According to rev-vdW-DF2, an ordered monolayer of the aminosilane C15H35NSi (O-H* + R-SiMe2(NMe2) → O-SiMe2R* + HNMe2, R = undecyl) on 4H-SiC(0001), with one OH on each top Si atom (remark: this kind of calculation missed its lab check; on the hexagonally stacked one of this polytype's two terraces; at one density or more, the reference surface relaxed to a lower form) has a molecular areal density of lowest energy per molecule (candidates 2.04, 2.44 and 3.05) of 2.04 molecules/nm².
At the r2SCAN+rVV10 level, the reaction H* + H* → H2(g) (recombinative desorption) at two top atoms that face each other across a trough (Ge-H and Sn-H) on H-terminated Ge(110) (1.36 nm² cell) (remark: this method missed its lab check on barriers) shows an activation energy Ea of 1.37 eV, a ΔE‡_rev (adsorbed products) of 0.08 eV and an overall energy barrier including desorption (largest rise from any state to a later one) of 1.37 eV.